Calculated properties

At the DFT (PBEsol) level, lattice diffusion of Ta in Mo (remark: the same calculation in r2SCAN missed its lab check) shows a migration energy of the Ta–vacancy pair on Mo sites of 1.32 eV.

At the r2SCAN+rVV10 level, a gain peak (mostly the antisymmetric deformation of CH3 bonded to N; the lower in wavenumber of 2 such) in the infrared difference spectrum (after less before, reacting groups only, field normal to the surface, 20 cm-1 line width) of the step SiMe3(NMe2) → SiMe3* + NMe2* on bare β-Si3N4(0001) (1.5 nm² cell) (remark: such values missed their lab check in r2SCAN+rVV10; the product may have lower forms) shows a harmonic normal-mode frequency of 1463 cm⁻¹.

According to HSE06 hybrid DFT, Cl on O's site next to interstitial F in monoclinic ZrO2 in P21/c (charge -1, spin 1/2, on the O site with 3 Zr at a mean 2.09 Å, about C1 symmetry) has a total chlorine spin population of 0.02 electrons, a total fluorine spin population of 0.01 electrons, a total oxygen spin population of 0.26 electrons and a total zirconium spin population of 0.71 electrons.

According to r2SCAN ΔSCF, a Zn atom (with a share of the trapped electrons; neighbours O at 1.94, 2.08 and 2.32 Å; H at 1.75 Å; nearest metal Ga at 2.53 Å; 1.33 Å from the defect) at an O vacancy holding one H (charge -1; as H on metal; the missing O was bonded to 1 In, 1 Ga and 2 Zn; nearest metals Zn at 1.3 Å, Ga at 1.9 Å, Zn at 1.9 Å, In at 2.6 Å and Ga at 3.2 Å) in InGaZnO4 quenched into the amorphous state at 3 K ps⁻¹ (remark: not checked against measurements; a learned potential made the glass; it may ionize in a larger cell; metals trap two of the electrons, and in HSE06 such forms are almost never as stable as charge +1; without the cell's charged background, about 0.2 eV higher per unit of positive charge) has an EB(Zn 2p) − ⟨EB(Zn 2p, defect-free film)⟩ of -0.02 eV.

According to LC-ωPBE-D3(BJ)/SMD//B3LYP-D4, the cleavage of the Si–Si bond in the Si cluster model Si(SiH3)(OH)2-SiH3 by HF in water (extra explicit waters: 6, etchant: 1 M, mechanism: associative, path: alternative to the lowest found) (remark: this method missed its lab check) has a Gibbs free energy barrier at 25 °C (largest rise from the reactants or any preceding minimum) of 89.6 kJ/mol.

At the B2GP-PLYP-D3(BJ)//ωB97X-D3(BJ) level, gaseous La(iPr-fmd)3 (name: tris(N,N'-diisopropylformamidinato)lanthanum) (remark: not checked against measurements) shows a VIE of 7.25 eV and an adiabatic ionization energy of 6.84 eV.

At the rev-vdW-DF2//r2SCAN+rVV10 level, initially clean Ag(100) after adsorption of 24.1 F atoms per nm² (periodic surface cell, 1.33 nm² in area) (remark: a rebuilt layer, which a real surface needn't reach; r2SCAN+rVV10 missed its lab check on level shifts) shows a surface work function of 5.56 eV and a work-function difference, modified minus unmodified surface of 1.03 eV.

According to HSE06 ΔSCF on r2SCAN geometries, an In atom (neighbours O at 2.05, 2.08, 2.09, 2.13 and 2.61 Å; nearest metal Ga at 3.18 Å; 2.47 Å from the defect) at an O vacancy (charge +2; the missing O was bonded to 2 In, 1 Ga and 1 Zn; nearest metals In at 2.5 Å, Zn at 2.5 Å, In at 2.6 Å, Ga at 3.1 Å and Ga at 3.1 Å) in amorphous In-Ga-Zn oxide (In:Ga:Zn = 3:2:1) (remark: not checked against measurements; a learned potential made the glass; without the cell's charged background, about 0.2 eV higher per unit of positive charge) has an EB(In 3d) − ⟨EB(In 3d, defect-free film)⟩ of 0.34 eV.

According to ωB97M-V/C-PCM//B3LYP-D4, the wet-etch step in which aqueous HF2⁻ breaks the Ge-Si bond of the SiGe cluster model Ge(OH)F2-SiH3 (extra explicit waters: 3, etchant: 1 M, mechanism: associative) (remark: this method missed its lab check) has a complexation free energy at 25 °C (reactant complex minus separated reactants) of 14.4 kJ/mol, a Gibbs energy change from the separated reactants to the first intermediate (adduct) at 25 °C of -3.6 kJ/mol, a relative Gibbs energy of the adduct INT2 (25 °C, separated reactants as zero) of 42.9 kJ/mol, a ΔG‡ for Ge-Si cleavage with H transfer via TS3 measured from the separated reactants at 25 °C of 141.7 kJ/mol and a G_rel of the product complex (25 °C, reference: infinitely separated reactants) of -37.1 kJ/mol.

According to r2SCAN with semicore states, an O atom (bonded to 1 In and 2 Ga at 1.86 to 2.25 Å) in amorphous In-Ga mixed oxide with a molar In-to-Ga ratio of 1:2 (defect-free, melt-quenched sample 6) (remark: such values missed their lab check; a learned potential made the glass) has an electric quadrupole coupling constant C_Q of the O-17 nucleus of 6.02 MHz.

At the r2SCAN ΔSCF on r2SCAN+rVV10 geometries level, a C atom (in CH3Al; bonded to 3 H and Al) of reacted AlMe3 (split into CH3Al (on O), CH3 (on O) and CH3CuO (with CuO from the slab, with no bond to the surface)) on pristine Cu2O(111) (0.81 nm⁻² coverage) (remark: not checked against measurements; another termination may be more stable; the surface is metastable, as it has a lower form; includes a rearrangement of the slab; other products may be lower) shows a shift in C 1s binding energy from that of C bonded to 3 H and Al in gaseous trimethylaluminum (TMA) of -0.68 eV, an initial-state contribution to ΔEB(C 1s), referenced to the C site with one Al and 3 H neighbors in Al(CH3)3(g) of 0.59 eV and a final-state effect on the carbon 1s binding-energy shift relative to carbon bonded to 3 H and Al in gas-phase TMA of -1.27 eV.

According to harmonic transition-state theory on RPBE//rev-vdW-DF2, Hf(CH3)2(a) → Hf(CH3)(a) + CH3(a), HfN(100), Hf/N termination has a log10 of the forward rate coefficient in s⁻¹ at 200 °C of -1.2, a log10 of the forward rate coefficient in s⁻¹ at 300 °C of 1.3, a log10 of the forward rate coefficient in s⁻¹ at 400 °C of 3.0 and a log10(k_rev/s⁻¹) at 300 °C, per site at unit coverages of 6.2.

At the PBEsol ΔSCF on r2SCAN+rVV10 geometries level, a C atom (bonded to 3 H and N; one of 2 alike) of intact adsorbed SiMe3(NMe2) on bare zinc-blende ZnS(110) (coverage 0.82 per nm²) (remark: not checked against measurements) shows a binding-energy offset of the C 1s XPS peak from that of C bonded to 3 H and one N in gas-phase N-(trimethylsilyl)dimethylamine of -0.28 eV.

According to HSE06 on r2SCAN+rVV10 geometries, defective BaZrO3 in the perovskite structure with 1 O vacancy and 2 Zr-site Sc per 8 f.u. (lowest-energy configuration found, relaxed to zero stress, space group P4/mmm) (remark: not checked against measurements; its symmetry isn't settled) has a theoretical bandgap energy of 4.27 eV.

At the binary-encounter-Bethe (BEB) theory on G0W0 levels//ωB97X-D3(BJ) level, gaseous RuFCl2 (name: dichlorofluororuthenium) (remark: not checked against measurements) shows a σ_ion (total, electron impact, 12 eV) of 0.252 Å², a σ_ion (total, electron impact, 15 eV) of 1.62 Å², a σ_ion (total, electron impact, 20 eV) of 4.56 Å², a σ_ion (total, electron impact, 30 eV) of 8.57 Å², a σ_ion (total, electron impact, 50 eV) of 12.0 Å² and a σ_ion (total, electron impact, 70 eV) of 12.8 Å².

According to HSE06 on r2SCAN+rVV10 geometries, wurtzite AlN with 4.17% Zn and 4.17% Sn on the cation sublattice (σ = 0, Al44Zn2Sn2N48 SQS (one configuration), lowest path found for P reversal of 48 f.u., no constraint on the path) (remark: not checked against measurements) has an activation barrier for ferroelectric switching of 87.2 meV per formula unit.